First-principles data

Task: estimate the optPBE-vdW result for Ta₃Co₂Mo₄ (P3̄m1, no. 164) (lattice fixed to that of Ta₃W₂Mo₄).
Answer: net magnetic moment 0.40 μB/atom